{"formula": "SiMe3(NHSiMe3) adsorbed on a free monolayer of MoS2, with one top S in 16 missing", "case": "molecularly adsorbed at 0.72 per nm²", "xc": "r2SCAN+rVV10", "shortest non-bonded adsorbate H to surface S distance [angstrom]": 2.84}